Crystal; Space group; Case; Theory; Result
Ba7Bi4O; C2/m; interstitial Mg; the study of a defect (r2SCAN+rVV10, against HSE06's band edges); "formation energy of the defect with the Fermi level at mid-gap, under growth conditions that favour it 0.34 eV; midgap interstitial formation energy E_form relative to the elemental phase -0.32 eV"
GaAlSbAs; R3m; interstitial Na; the study of a defect (r2SCAN, against HSE06's band edges); "formation energy of the defect with the Fermi level at mid-gap, under growth conditions that favour it 0.46 eV; midgap interstitial formation energy E_form relative to the elemental phase -0.31 eV"
S12A7 (Sr12Al14O33); I-4, no. 82; Co_Al defect; the study of a defect (r2SCAN, against HSE06's band edges); formation energy of the defect with the Fermi level at mid-gap, under growth conditions that favour it 0.20 eV
ZnH2C4O4; C2/c, no. 15; Cu_Zn defect; the study of a defect (r2SCAN, against HSE06's band edges); formation energy of the defect with the Fermi level at mid-gap, under growth conditions that favour it 0.70 eV
LiNbO3-type zinc metatitanate; -; Sc_Ti defect; the study of a defect (r2SCAN, against HSE06's band edges); formation energy of the defect with the Fermi level at mid-gap, under growth conditions that favour it 0.21 eV
Be2GeSiN4; I-4; Bi on Si's site; the study of a defect (r2SCAN, against HSE06's band edges); formation energy of the defect with the Fermi level at mid-gap, under growth conditions that favour it 5.60 eV
La4Ti3O12; R-3; interstitial O; the study of a defect (r2SCAN, against HSE06's band edges); "formation energy of the defect with the Fermi level at mid-gap, under growth conditions that favour it 2.55 eV; midgap interstitial formation energy E_form relative to the elemental phase 1.45 eV"
Bi10Mo3O24; C2; interstitial Al; the study of a defect (r2SCAN, against HSE06's band edges, with one trapped carrier's self-interaction removed); "formation energy of the defect with the Fermi level at mid-gap, under growth conditions that favour it 1.26 eV; midgap interstitial formation energy E_form relative to the elemental phase -3.80 eV"
Mg2Ni3O8; C2/m; Ru on Ni's site; the study of a defect (r2SCAN, against HSE06's band edges); formation energy of the defect with the Fermi level at mid-gap, under growth conditions that favour it 0.32 eV
sulphotsumoite (Bi3Te2S); -; Zn_i defect; the study of a defect (r2SCAN+rVV10, against HSE06's band edges); "formation energy of the defect with the Fermi level at mid-gap, under growth conditions that favour it 0.99 eV; midgap interstitial formation energy E_form relative to the elemental phase -0.20 eV"
chalcopyrite CdGeAs2; I-42d; interstitial O; the study of a defect (r2SCAN, against HSE06's band edges); "formation energy of the defect with the Fermi level at mid-gap, under growth conditions that favour it 1.32 eV; midgap interstitial formation energy E_form relative to the elemental phase -1.32 eV"
Al1 As8 Ga7; F-43m, no. 216; Ni_Ga defect; the study of a defect (r2SCAN, against HSE06's band edges); "formation energy of the defect with the Fermi level at mid-gap, under growth conditions that favour it 1.13 eV; formation energy of the defect on its preferred site (Fermi level at midgap, most favourable chemical potentials) 1.13 eV"